Calculated properties

r²SCAN+rVV10 predicts that ZrSn2Se4 (space group Pbam) (temperature: 300) has a highest principal lattice thermal conductivity (LTC) at 300 K from an r2SCAN phonon BTE calculation of 2.63 W/m-K, a r2SCAN-BTE orientationally averaged lattice thermal conductivity at 300 K in the isotopically pure limit of 1.17 W/m-K, a relative weight of four-phonon processes in the scattering of heat-conducting phonons at 300 K (r2SCAN Boltzmann transport) of 13.6 % and a κ-weighted median phonon MFP (r2SCAN, BTE, 300 K) of 6.8 nm.
r2SCAN predicts that tetragonal TcAlSi (space group No. 129) (temperature: 300, grain: 20) has a highest principal lattice thermal conductivity (LTC) at 300 K from an r2SCAN phonon BTE calculation of 30.72 W/m-K, a r2SCAN-BTE orientationally averaged lattice thermal conductivity at 300 K in the isotopically pure limit of 27.77 W/m-K, a relative weight of four-phonon processes in the scattering of heat-conducting phonons at 300 K (r2SCAN Boltzmann transport) of 4.0 %, a κ-weighted median phonon MFP (r2SCAN, BTE, 300 K) of 37.0 nm, a κ_lat along the a axis at 300 K from the phonon Boltzmann equation in r2SCAN of 30.72 W/m-K and a κ_L along b at 300 K (r2SCAN, phonon BTE) of 30.72 W/m-K.